Simulation summary

Task: estimate the Boltzmann equation in r²SCAN+rVV10 result for Tl2BeGeTe4 [I-42m].
Answer: mean relative spectral width of the phonon modes at room temperature from Boltzmann transport theory at the r²SCAN level 11.81 %

Task: estimate the Boltzmann equation in r²SCAN+rVV10 result for SbSe2 [Cmc2_1].
Answer: mean relative spectral width of the phonon modes at room temperature from Boltzmann transport theory at the r²SCAN level 8.00 %

Q: What does Boltzmann equation in r²SCAN give for LiZn2F5 [Cmcm]?
A: The mean relative spectral width of the phonon modes at room temperature from Boltzmann transport theory at the r²SCAN level is 19.64 %.

Task: estimate the Boltzmann equation in r²SCAN+rVV10 result for MnHfI6 [P-31c] (temperature: 300).
Answer: mean relative spectral width of the phonon modes at room temperature from Boltzmann transport theory at the r²SCAN level 4.34 % and proportion of κ_L due to wave-like phonon tunnelling at room temperature (Boltzmann equation, r2SCAN) 12.96 %